Simulation summary

At the PBEsol level, Fe on the B site (Fe_{B}) in zinc blende boron nitride (charge -2, 3 unpaired electrons) (remark: from a small supercell, whose images affect the defect strongly) shows a separation between the iron atom and each of its 4 nearest nitrogen atoms of 1.82 Å and a Fe–N bond-stretching stiffness for each of the 4 N atoms closest to Fe of 19.1 eV/Å².